Calculated properties

Task: estimate the DFT-r2SCAN result for the hafnium titanium nitride HfTi$_4$N$_4$ (C2/m) (face: (1 0 1), rich: N).
Answer: γ_(101) (most stable termination, N-rich limit) 1.66 J/m2 and work function of the most stable (101) termination in the N-rich limit 3.01 eV